Calculations on B at an interstitial site in ruthenium silicide (RuSi) [Pm-3m] (most stable site, B next to 2 Si and 4 Ru) with r²SCAN yield a lowest of the three local vibrational mode energies of B (host atoms fixed) of 78 meV, an energy quantum of the second-highest of the three localised boron vibrations with the host held fixed of 78 meV and a highest of the three localised-mode energies of boron (frozen host) of 118 meV.